First-principles data

With r2SCAN, we obtain for the radium germanide Ra$_2$Ge in Pnma (remark: without scattering by electrons; metallic, and in good metals electrons carry most of the heat; the lattice part leaves out scattering by electrons, so may be too high) a phononic thermal conductivity κ$_{ph}$ parallel to the crystallographic a axis at 300 K from the BTE at the r2SCAN level of 0.64 W/m·K, a lattice contribution to the thermal conductivity along b at 300 K (Boltzmann transport, r2SCAN meta-GGA) of 0.66 W/m·K, a c-axis phonon thermal conductivity κ$_{ph}$ at T = 300 K (Boltzmann transport equation, r²SCAN meta-GGA) of 0.62 W/m·K, an isotope-pure κ$_{ph}$ at T = 300 K, averaged over directions (BTE, r2SCAN) of 0.64 W/m·K and a LTC in the direction of easiest heat flow at 300 K from the phonon Boltzmann equation at the r2SCAN level of 0.66 W/m·K.
Calculations on intermetallic Ti$_4$GaAl$_5$ in P4/m with r2SCAN yield a net spin moment of 0.00 Bohr magnetons per atom.
Calculations on Pb2Ga2S5 in Pbca with AMSET (on r²SCAN's bands) yield an electron mobility in the photodiode of 17.0 cm2/V·s and a μ$_h$ (photodiode) of 22.9 cm2/V·s.
Calculations on a (331)-oriented half-Heusler HfNiSn surface in F$\bar{4}$3m (NM calculation) with r2SCAN (remark: may be polar) yield a surface energy γ of 2.17 J/m².
With r²SCAN, for the best-conducting or the mean polarisation, we obtain for ZrW7 in P4/mmm (remark: above a zero of ε1 at 2.21 eV that is too damped to count) an energy of the lowest-lying plasmon mode for the most conducting or the mean polarization of 15.45 eV.
Calculations on NiZnAl4 in I41/amd with r2SCAN yield a product λ⟨ω²⟩ of EPC constant and mean square phonon frequency in r2SCAN, with any SOC correction of 278 meV² and a logarithmic average phonon frequency ω$_{log}$ of 24.6 meV.
With r2SCAN, we obtain for the hafnium zinc nitride Hf$_3$Zn$_3$N in Fd$\bar{3}$m a bulk modulus B of 150 GPa.
Calculations on chalcopyrite MgSnAs$_2$ with G0W0 from r²SCAN (with r²SCAN's spin-orbit coupling added) yield a calculated minimum direct band gap (G0W0+SOC) of 1.37 eV and a calculated difference between the direct and fundamental band gaps (G0W0+SOC) of 0.00 eV.
With r2SCAN, we obtain for a (110)-oriented intermetallic CaGdHg$_2$ surface in Fm$\bar{3}$m an E$_{vac}$ − E$_F$ of 3.41 eV.
Calculations on LiNbO3-type NiTiO$_3$ with r²SCAN+U yield a calculated band gap of 3.07 eV.
Calculations on beta-MoB$_2$ in R$\bar{3}$m with r²SCAN+rVV10 yield an ω$_p$,a of 5.57 eV, a plasma energy along the b direction of 5.57 eV, a ħω_p,c of 7.55 eV and a plasma frequency maximized over polarization directions of 7.55 eV.
Calculations on the neptunium ruthenium silicide NpRu$_2$Si$_2$ in I4/mmm with r2SCAN yield a mass density of 9.78 g/cm^3, a formation energy ΔE$_{cp}$ relative to the most competing phases of -154 meV per atom, an E$_{coh}$ per atom of 6.12 eV atom⁻¹ and a total DOS at the Fermi energy of 0.50 per eV per atom.
With r2SCAN, we obtain for the (10-11) surface of LiBaSb in P63/mmc (remark: perhaps lowered by a distortion) a surface energy γ of 0.58 J/m².
With r2SCAN, we obtain for Li$_4$ZnTeO$_6$ in C2 a V/N of 9.3 Å^3/atom.
With r2SCAN, we obtain for Dy$_4$AsS$_3$ in Pm$\bar{3}$m (remark: 4f moments left out) a net spin moment of 0.00 Bohr magnetons per atom.
With r2SCAN, we obtain for the yttrium gold oxide YAuO$_2$ in P6$_3$/mmc a LTC in the direction of easiest heat flow at 300 K from the phonon Boltzmann equation at the r2SCAN level of 9.05 W/m·K and a lattice thermal conductivity enhancement on isotopic purification at 300 K (r2SCAN) of 0.04 %.
With Boltzmann equation in r²SCAN+rVV10, we obtain for AgGaTeSe in I2$_1$2$_1$2$_1$ a proportion of κ$_L$ due to wave-like phonon tunnelling at 300 K (Boltzmann equation, r2SCAN) of 20.31 %, a ratio of largest to smallest principal lattice thermal conductivity at 300 K from the phonon Boltzmann equation at the r²SCAN level of 1.11, a worst-direction phonon thermal conductivity k$_{ph}$ at 300 K (Boltzmann transport, r2SCAN) of 0.58 W/m·K, a mean fractional phonon linewidth at T = 300 K from r²SCAN Boltzmann transport calculations of 5.84 % and a lattice thermal conductivity (κ$_{xx}$ + κ$_{yy}$ + κ$_{zz}$)/3 at 300 K (r2SCAN, BTE) of 0.60 W/m·K.
With an independent-particle absorption spectrum (r²SCAN, shifted to HSE06's gap), we obtain for the vanadium molybdenum oxide V$_3$MoO$_6$ in R3 an independent-particle birefringence Δn in the long-wavelength limit of 0.769, an index of refraction n(λ → ∞) at the independent-particle level of 3.31, an independent-particle electronic dielectric constant of 10.97, a theoretical maximum solar cell efficiency for a film 50 nm thick of 21.7 % and a calculated optical absorption edge minus bandgap of 0.27 eV.
Calculations on Ga$_2$GeSe in I$\bar{4}$2d with r2SCAN yield a bulk modulus B of 60 GPa.
With r2SCAN, we obtain for La$_2$O$_2$(SO$_4$) in C2/c an ω$_{max}$(Γ) without LO-TO splitting of 1156 cm⁻¹, an intensity of the strongest IR band in the 770–1250 cm⁻¹ region relative to the total IR intensity at all frequencies of 14 %, a band strength A of the most intense infrared absorption within 770–1250 cm⁻¹ of 1042 km/mol per formula unit and an integrated infrared intensity per unit volume over the 770–1250 cm⁻¹ region of 24.70 km/mol per Å³.
Calculations on the aluminum tin telluride Al$_2$SnTe in I$\bar{4}$2d with r²SCAN's bands fitted to HSE06's (with spin-orbit coupling) yield an electronic band gap used (HSE06 hybrid functional, spin-orbit effects included) of 1.46 eV.
Calculations on FeBrCl$_2$ in C2/c with r²SCAN+U+rVV10 yield a maximum on-site magnetic moment of 3.91 μ_B and a net magnetization of 0.00 T.
Calculations on a (011)-oriented intermetallic Fe$_{13}$Zn$_3$ surface in Amm2 with r2SCAN yield a surface energy γ of 1.86 J/m².
Calculations on the calcium gadolinium oxide CaGd$_2$O$_4$ in Pnma with r2SCAN yield a mass density of 7.02 g/cm^3, a formation energy ΔE$_{cp}$ relative to the most competing phases of 75 meV per atom and an E$_{coh}$ per atom of 6.57 eV atom⁻¹.